Q: What does rev-vdW-DF2 give for an ordered monolayer of the phosphonic acid C10H6F17O3P (R-PO(OH)2 → RPO3H* + ½ H2, R = 1H,1H,2H,2H-perfluorodecyl) on (110) face of bare tungsten (3.54 molecules per nm², 1 per cell) (remark: this kind of calculation missed its lab check; such tilts were far too large)?
A: The off-normal tilt of the molecular chains is 29 deg.

Task: estimate the rev-vdW-DF2 result for an ordered monolayer of the amine C12H27N (R-NH2 → RNH2*, R = dodecyl) on bare monoclinic HfO2(-111) (2.29 molecules per nm², 1 per cell) (remark: this kind of calculation missed its lab check; such tilts were far too large).
Answer: off-normal tilt of the molecular chains 67 deg

Task: estimate the rev-vdW-DF2 result for an ordered monolayer of the alkyne C14H26 (R-C≡CH → RCC* + ½ H2, R = dodecyl) on bare Ru(0001) (3.97 molecules per nm², 1 per cell) (remark: this kind of calculation missed its lab check; such tilts were far too large).
Answer: off-normal tilt of the molecular chains 47 deg

Q: What does rev-vdW-DF2 give for an ordered monolayer of the thiol C12H26S (R-SH → RS* + H*, R = dodecyl, H* on a surface anion) on bare (0001)-oriented α-Al<sub>2</sub>O<sub>3</sub> substrate (5.11 molecules per nm², 1 per cell) (remark: this kind of calculation missed its lab check; such tilts were far too large)?
A: The off-normal tilt of the molecular chains is 31 deg.

Task: estimate the rev-vdW-DF2 result for an ordered monolayer of the carboxylic acid C12H24O3 (R-COOH → RCOO* + H*, R = 11-hydroxyundecyl, H* on a surface anion) on clean monoclinic WO<sub>3</sub>(001) (1.84 molecules per nm², 1 per cell) (remark: this kind of calculation missed its lab check; such tilts were far too large; protons moved, so the layer isn't quite the equation's product).
Answer: off-normal tilt of the molecular chains 71 deg

Q: What does rev-vdW-DF2 give for an ordered monolayer of the thiol C8H18S (R-SH → RS* + ½ H2, R = octyl) on (111) face of bare gold (4.58 molecules per nm², 1 per cell) (remark: this kind of calculation missed its lab check; without the metal adatoms that real thiolates bind; such tilts were far too large; without the herringbone reconstruction)?
A: The off-normal tilt of the molecular chains is 37 deg.

Q: What does rev-vdW-DF2 give for an ordered monolayer of the carboxylic acid C12H24O2 (R-COOH → RCOO* + ½ H2, R = undecyl) on bare Cu(111) (3.64 molecules per nm², 1 per cell) (remark: this kind of calculation missed its lab check; such tilts were far too large)?
A: The off-normal tilt of the molecular chains is 48 deg.

Q: What does rev-vdW-DF2 give for an ordered monolayer of the phosphonic acid C12H27O3P (R-PO(OH)2 → RPO3H* + ½ H2, R = dodecyl) on (111) face of bare iridium (5.24 molecules per nm², 1 per cell) (remark: this kind of calculation missed its lab check; such tilts were far too large)?
A: The off-normal tilt of the molecular chains is 7 deg.

Q: What does rev-vdW-DF2 give for an ordered monolayer of the phosphonic acid C12H27O3P (R-PO(OH)2 → RPO3H* + ½ H2, R = dodecyl) on (0001) face of bare cobalt (4.76 molecules per nm², 1 per cell) (remark: this kind of calculation missed its lab check; such tilts were far too large)?
A: The off-normal tilt of the molecular chains is 38 deg.

Q: What does rev-vdW-DF2 give for an ordered monolayer of the phosphonic acid C11H25O4P (R-PO(OH)2 → RPO3H* + H*, R = 11-hydroxyundecyl, H* on a surface anion) on bare anatase TiO<sub>2</sub>(101) slab (2.58 molecules per nm², 1 per cell) (remark: this kind of calculation missed its lab check; such tilts were far too large)?
A: The off-normal tilt of the molecular chains is 64 deg.

Q: What does rev-vdW-DF2 give for an ordered monolayer of the carboxylic acid C5H10O2 (R-COOH → RCOO* + ½ H2, R = butyl) on bare Mo(110) (4.77 molecules per nm², 1 per cell) (remark: this kind of calculation missed its lab check; such tilts were far too large; a carboxylate has bent over, and binds through its carbon too)?
A: The off-normal tilt of the molecular chains is 45 deg.

Task: estimate the rev-vdW-DF2 result for an ordered monolayer of the thiol C18H38S (R-SH → RS* + ½ H2, R = octadecyl) on (111) face of bare platinum (5 molecules per nm², 1 per cell) (remark: this kind of calculation missed its lab check; such tilts were far too large).
Answer: off-normal tilt of the molecular chains 32 deg

Q: What does rev-vdW-DF2 give for an ordered monolayer of the thiol C8H18S (R-SH → RS* + ½ H2, R = octyl) on bare (100) surface of TiN (3.74 molecules per nm², 1 per cell) (remark: this kind of calculation missed its lab check; such tilts were far too large)?
A: The off-normal tilt of the molecular chains is 47 deg.

Task: estimate the rev-vdW-DF2 result for an ordered monolayer of the thiol C4H10S (R-SH → RS* + ½ H2, R = butyl) on bare Ag(111) (4.63 molecules per nm², 1 per cell) (remark: this kind of calculation missed its lab check; without the metal adatoms that real thiolates bind; such tilts were far too large).
Answer: off-normal tilt of the molecular chains 43 deg